Q: What does r2SCAN+D3(BJ) give for a neutral C vacancy (site 1 of 3) in ZrTa5C6 in P-3m1 (48-atom cell, from the pure elements)?
A: The formation enthalpy is 0.94 eV.

Q: What does DFT-PBE give for the neutral Vac_{P} defect in SrCuP in P6_3/mmc (24-atom supercell, elemental reference states) (remark: doubtful: it includes the strain energy of another functional's geometry)?
A: The formation enthalpy is 3.60 eV.